With PET-MAD-S 1.6+D3(BJ) (machine-learned potential), we obtain for AlGa3Se4F4 [P3m1] a single-crystal elastic constant C44 of 12.46 GPa and a Poisson's ratio (Hill) of 0.253. Calculations on Au3Ag2In [P-6m2] with PET-OMat-S (machine-learned potential) yield a single-crystal elastic constant C44 of 29.17 GPa, a Poisson's ratio (Hill) of 0.407, a speed of sound (longitudinal, polycrystalline) of 2.917 km s⁻¹, an aggregate shear-wave velocity V_S of 1.153 km s⁻¹ and a Debye temperature derived from elastic moduli of 146.1 K. With SevenNet-l3i5 (machine-learned potential), we obtain for rhombohedral Rb2AuCl [R-3m, No. 166] a single-crystal elastic constant C44 of 8.02 GPa, a Poisson's ratio (Hill) of 0.322, a speed of sound (longitudinal, polycrystalline) of 2.191 km s⁻¹, an aggregate shear-wave velocity V_S of 1.122 km s⁻¹ and a Debye temperature derived from elastic moduli of 109.1 K. With MACE-MPA-0 (machine-learned potential), we obtain for Au2Cu2InSn [I4mm] a single-crystal elastic constant C44 of 21.07 GPa, a Poisson's ratio (Hill) of 0.383, a speed of sound (longitudinal, polycrystalline) of 3.103 km s⁻¹, an aggregate shear-wave velocity V_S of 1.353 km s⁻¹ and a Debye temperature derived from elastic moduli of 171.5 K. With MACE-MPA-0 (machine-learned potential), we obtain for rhombohedral Sr2AuP [R-3m, No. 166] a single-crystal elastic constant C44 of 18.48 GPa, a Poisson's ratio (Hill) of 0.301, a speed of sound (longitudinal, polycrystalline) of 3.296 km s⁻¹, an aggregate shear-wave velocity V_S of 1.760 km s⁻¹ and a Debye temperature derived from elastic moduli of 184.9 K. Calculations on rhombohedral Sc2SbS [R-3m, No. 166] with PET-OMat-S (machine-learned potential) yield a single-crystal elastic constant C44 of 61.51 GPa, a Poisson's ratio (Hill) of 0.260, a speed of sound (longitudinal, polycrystalline) of 5.287 km s⁻¹, an aggregate shear-wave velocity V_S of 3.013 km s⁻¹ and a Debye temperature derived from elastic moduli of 359.3 K. With PET-OMat-S (machine-learned potential), we obtain for rhombohedral CuGePAs [R3m, No. 160] a single-crystal elastic constant C44 of 24.18 GPa, a Poisson's ratio (Hill) of 0.340, a speed of sound (longitudinal, polycrystalline) of 4.627 km s⁻¹, an aggregate shear-wave velocity V_S of 2.277 km s⁻¹ and a Debye temperature derived from elastic moduli of 278.1 K. Calculations on tetragonal InSn3 [I4/mmm, No. 139] with MACE-MPA-0 (machine-learned potential) yield a single-crystal elastic constant C44 of 12.60 GPa and a Poisson's ratio (Hill) of 0.428. Calculations on Hf2Ni2AlSb [I-42d] with SevenNet-l3i5 (machine-learned potential) yield a single-crystal elastic constant C44 of 35.88 GPa, a Poisson's ratio (Hill) of 0.352, a speed of sound (longitudinal, polycrystalline) of 4.594 km s⁻¹, an aggregate shear-wave velocity V_S of 2.197 km s⁻¹ and a Debye temperature derived from elastic moduli of 278.5 K. Calculations on trigonal CsIrSe2 [P-3m1, No. 164] with SevenNet-l3i5 (machine-learned potential) yield a single-crystal elastic constant C44 of 18.71 GPa, a Poisson's ratio (Hill) of 0.315, a speed of sound (longitudinal, polycrystalline) of 3.391 km s⁻¹, an aggregate shear-wave velocity V_S of 1.763 km s⁻¹ and a Debye temperature derived from elastic moduli of 195.6 K. Calculations on rhombohedral BeHg2ZnTe4 [R3m, No. 160] with DFT (PBEsol) yield a single-crystal elastic constant C44 of 16.81 GPa, a Poisson's ratio (Hill) of 0.326, a speed of sound (longitudinal, polycrystalline) of 3.204 km s⁻¹, an aggregate shear-wave velocity V_S of 1.629 km s⁻¹ and a Debye temperature derived from elastic moduli of 175.7 K. Calculations on tetragonal Mg3Cd3S4Se2 [P4mm, No. 99] with PET-OMat-S (machine-learned potential) yield a single-crystal elastic constant C44 of 35.76 GPa, a Poisson's ratio (Hill) of 0.263, a speed of sound (longitudinal, polycrystalline) of 4.935 km s⁻¹, an aggregate shear-wave velocity V_S of 2.800 km s⁻¹ and a Debye temperature derived from elastic moduli of 339.0 K. Calculations on cubic ScZrNi2 [Fm-3m, No. 225] with DFT (PBEsol) yield a single-crystal elastic constant C44 of 46.78 GPa, a Drude ħω_p (rms average over x, y and z) of 5.111 eV, an orientationally averaged ρλ figure of merit of 8.458 10⁻¹⁶ Ω m², a Poisson's ratio (Hill) of 0.353, a speed of sound (longitudinal, polycrystalline) of 5.372 km s⁻¹ and an aggregate shear-wave velocity V_S of 2.561 km s⁻¹. With MACE-MPA-0 (machine-learned potential), we obtain for tetragonal VGaRu2 [P4/mmm, No. 123] a single-crystal elastic constant C44 of 119.3 GPa, a Poisson's ratio (Hill) of 0.290, a speed of sound (longitudinal, polycrystalline) of 6.341 km s⁻¹, an aggregate shear-wave velocity V_S of 3.446 km s⁻¹ and a Debye temperature derived from elastic moduli of 478.3 K. Calculations on tetragonal LiPtH [P4/mmm, No. 123] with PET-OMat-S (machine-learned potential) yield a single-crystal elastic constant C44 of 29.22 GPa, a Poisson's ratio (Hill) of 0.296, a speed of sound (longitudinal, polycrystalline) of 3.935 km s⁻¹, an aggregate shear-wave velocity V_S of 2.118 km s⁻¹ and a Debye temperature derived from elastic moduli of 323.2 K. Calculations on tetragonal AgZrZn2 [P4/mmm, No. 123] with PET-MAD-S 1.6 (machine-learned potential) yield a single-crystal elastic constant C44 of 62.54 GPa and a Poisson's ratio (Hill) of 0.351. Calculations on trigonal Ta5TiC3 [P3m1, No. 156] with MACE-MPA-0 (machine-learned potential) yield a single-crystal elastic constant C44 of 75.71 GPa, a Poisson's ratio (Hill) of 0.317, a speed of sound (longitudinal, polycrystalline) of 5.496 km s⁻¹, an aggregate shear-wave velocity V_S of 2.844 km s⁻¹ and a Debye temperature derived from elastic moduli of 396.4 K. With PET-OMat-S (machine-learned potential), we obtain for Ti3NbPd2 [P4/mmm] a single-crystal elastic constant C44 of 52.92 GPa and a Poisson's ratio (Hill) of 0.381. With SevenNet-0 (machine-learned potential), we obtain for tetragonal CaCd3Zn [I4mm, No. 107] a single-crystal elastic constant C44 of 12.54 GPa and a Poisson's ratio (Hill) of 0.412. Calculations on Pb2GeSi9 [P3m1] with PET-MAD-S 1.6 (machine-learned potential) yield a single-crystal elastic constant C44 of 31.11 GPa, a Poisson's ratio (Hill) of 0.271, a speed of sound (longitudinal, polycrystalline) of 5.205 km s⁻¹, an aggregate shear-wave velocity V_S of 2.920 km s⁻¹ and a Debye temperature derived from elastic moduli of 338.5 K. With DFT (PBEsol), we obtain for tetragonal Ti3Ru2Zn [P4/mmm, No. 123] a single-crystal elastic constant C44 of 94.44 GPa, a Poisson's ratio (Hill) of 0.287, a speed of sound (longitudinal, polycrystalline) of 6.256 km s⁻¹, an aggregate shear-wave velocity V_S of 3.418 km s⁻¹ and a Debye temperature derived from elastic moduli of 466.7 K. With DFT (PBEsol), we obtain for cubic KBaTi2O6 [Fm-3m, No. 225] a single-crystal elastic constant C44 of 93.36 GPa, a largest on-site spin moment of 0.147 μB, a Poisson's ratio (Hill) of 0.253, a speed of sound (longitudinal, polycrystalline) of 7.771 km s⁻¹, an aggregate shear-wave velocity V_S of 4.468 km s⁻¹ and a Debye temperature derived from elastic moduli of 640.5 K. Calculations on hexagonal IrCuAl2 [P-6m2, No. 187] with MACE-MPA-0 (machine-learned potential) yield a single-crystal elastic constant C44 of 71.88 GPa, a Poisson's ratio (Hill) of 0.293, a speed of sound (longitudinal, polycrystalline) of 5.012 km s⁻¹, an aggregate shear-wave velocity V_S of 2.714 km s⁻¹ and a Debye temperature derived from elastic moduli of 374.3 K. With HSE06 hybrid DFT, we obtain for cubic ZrIrCoAl [F-43m, No. 216] a single-crystal elastic constant C44 of 109.1 GPa, a largest on-site spin moment of 1.614 μB, a Poisson's ratio (Hill) of 0.284, a speed of sound (longitudinal, polycrystalline) of 5.486 km s⁻¹, an aggregate shear-wave velocity V_S of 3.011 km s⁻¹ and a Debye temperature derived from elastic moduli of 403.4 K.